Computed values

DFT-LDA predicts that the (0001) surface of PaPt3 (P63/mmc) (5.0 Å film) has a calculated bandgap of 0.00 eV.
PET-MAD-S 1.6 (machine-learned potential) gives Al3 Ga2 In1 P6 (Cm, no. 8) an atomic volume of 21.3 Å3/atom.
HSE06 hybrid DFT gives the (0001) hexagonal WSi2 surface (P6422, no. 181) (11.1 Å film) a work function φ of 4.41 eV. When WSi2 (I4/mmm) is measured, the work function is 4.7 eV (approximate mid-value of reported values).
GGA-PBEsol predicts that the (110) surface of V3GeN (Cmcm) (8.6 Å film) has a work function φ of 3.86 eV.
GGA-PBE predicts that Nb substituting for Ta in O6 Sr2 Ta1 Ti1 (I4/m, no. 87) (1 in 4) has a N(E) within ~0.4 eV of E_F of 0.210 states/eV per atom.
SevenNet-0 (machine-learned potential) predicts that the (010) C1 N2 Zr3 surface (Immm, no. 71) (9.3 Å film) has a γ_surf of 1.31 J m⁻².
GGA-PBEsol gives Ba2 O6 Ti1 Zr1 (P4/mmm, no. 123) an a of 5.750 Å, a cell length c of 4.102 Å, a theoretical density of 6.242 g/cm^3, a mean nearest-neighbor separation of 2.174 Å and an average distance d_avg from Ba to the 12 nearest atoms of 2.884 Å.
GGA-PBE predicts that the (11-20) surface of AuGaTe2 (R3m) (9.1 Å film) has a conduction band minimum below the vacuum level of 4.33 eV.